Simulation summary

At the r2SCAN level, orthorhombic BiScO4 (space group Cmmm) shows a total magnetic moment per atom of 0.0 Bohr magnetons per atom.
According to r2SCAN, Sr3SnSe2S2 (space group Fmm2) has a m_e* of 0.27 m_0.
At the phonons alone in r2SCAN, at 300 K level, PdTeSe (space group P3m1) shows a r2SCAN electron mean free path at room temperature of 6.6 nm.
At the HSE06 level, orthorhombic SiSeS (space group I2_12_12_1) shows a computed E_g^dir of 3.56 eV, a crystal density of 3.12 g/cm3 and an E_compound − E_competing phases of 54 meV per atom. Experiment gives SiSeS (phase not stated) a density of 2.67 g/cm³ (orthorhombic, shock-synthesised, X-ray density).
At the a calculation of effective masses (r2SCAN on HSE06's structure, without spin-orbit coupling) level, Sr2NbO3N (space group Immm) (remark: or more) shows an effective electron mass m_n* in the direction of largest mass of 50 m_0.
According to r2SCAN, orthorhombic FrNa2 (space group Imma) has a crystal density of 2.38 g/cm3 and a N(E_F) of 0.542 per eV per atom.
According to r2SCAN, orthorhombic Nb8S (space group Amm2) has a current spin polarisation (positive for majority spin) of 0.0 %, a min. plasma freq. over all directions of 2.28 eV, a largest principal value of the plasma frequency tensor of 5.83 eV, a ρλ product of 8.7 10⁻¹⁶ Ω m², a ρλ product along the best axis of 6.0 10⁻¹⁶ Ω m² and a resistivity scaling figure of merit ρ_0 × λ (worst axis) of 34.1 10⁻¹⁶ Ω m².
At the a calculation of effective masses (r2SCAN on HSE06+D3's structure, without spin-orbit coupling) level, orthorhombic LiCaP (space group Pnma) shows a hole effective mass in the lightest direction of 0.24 m_0, an effective hole mass m_h* along the direction of largest mass of 0.86 m_0, an energy separation between the highest and second-highest valence bands at the VBM k-point of 0.16 eV, a smallest vertical gap to the next band up among states near the conduction band edge of 0.41 eV, a smallest separation ΔE_min to the next band for near-edge hole states of 0.08 eV and a larger of the average electron and hole effective masses in r2SCAN of 0.54 m_0.